Simulation summary

DFT (r2SCAN) run on Cs₂NaInF₆ (Fm3̄m), temp. 300 K finished: phonon frequency at 50% of cumulative κ_lat (grain size 100 nm) = 43 1/cm, phonon frequency at 90% of cumulative κ_lat (grain size 100 nm) = 122 1/cm
r2SCAN+U+rVV10 run on 1T-vanadium dichloride, temp. 300 K finished: phonon frequency at 50% of cumulative κ_lat (grain size 100 nm) = 86 1/cm, phonon frequency at 90% of cumulative κ_lat (grain size 100 nm) = 147 1/cm
r2SCAN+rVV10 run on ZnIr2Te4 (Fd-3m), at 600 K finished: phonon frequency at 50% of cumulative κ_lat (grain size 100 nm) = 48 1/cm, phonon frequency at 90% of cumulative κ_lat (grain size 100 nm) = 128 1/cm
DFT (r2SCAN) run on IrSiSe (P2₁/c), temp. 300 K finished: phonon frequency at 50% of cumulative κ_lat (grain size 100 nm) = 86 1/cm, phonon frequency at 90% of cumulative κ_lat (grain size 100 nm) = 151 1/cm
DFT (r2SCAN) run on BaSnSi₂O₆ (Cmcm), temp. 600 K finished: phonon frequency at 50% of cumulative κ_lat (grain size 100 nm) = 71 1/cm, phonon frequency at 90% of cumulative κ_lat (grain size 100 nm) = 661 1/cm
r2SCAN+rVV10 run on Ba2Cd2As3 (C2/m), at 300 K finished: phonon frequency at 50% of cumulative κ_lat (grain size 100 nm) = 41 1/cm, phonon frequency at 90% of cumulative κ_lat (grain size 100 nm) = 96 1/cm
r2SCAN+rVV10 run on Cu₂CdSnTe₂S₂ (Fmm2), temp. 300 K finished: phonon frequency at 50% of cumulative κ_lat (grain size 100 nm) = 37 1/cm, phonon frequency at 90% of cumulative κ_lat (grain size 100 nm) = 85 1/cm
r2SCAN+U run on Ti₂VO₄ (Fdd2), temp. 300 K finished: phonon frequency at 50% of cumulative κ_lat (grain size 100 nm) = 113 1/cm, phonon frequency at 90% of cumulative κ_lat (grain size 100 nm) = 268 1/cm
r2SCAN+U run on Sc₂CrVO₆ (R3), temp. 300 K finished: phonon frequency at 50% of cumulative κ_lat (grain size 100 nm) = 129 1/cm, phonon frequency at 90% of cumulative κ_lat (grain size 100 nm) = 283 1/cm
DFT (r2SCAN) run on LiCa₃OsO₆ (R3̄c), temp. 300 K finished: phonon frequency at 50% of cumulative κ_lat (grain size 100 nm) = 73 1/cm, phonon frequency at 90% of cumulative κ_lat (grain size 100 nm) = 241 1/cm
r2SCAN+U run on VAs₂O₇ (P2₁), temp. 300 K finished: phonon frequency at 50% of cumulative κ_lat (grain size 100 nm) = 68 1/cm, phonon frequency at 90% of cumulative κ_lat (grain size 100 nm) = 268 1/cm
DFT (r2SCAN) run on samarium stannate (Sm₂Sn₂O₇) (Fd3̄m), temp. 300 K finished: phonon frequency at 50% of cumulative κ_lat (grain size 100 nm) = 68 1/cm, phonon frequency at 90% of cumulative κ_lat (grain size 100 nm) = 237 1/cm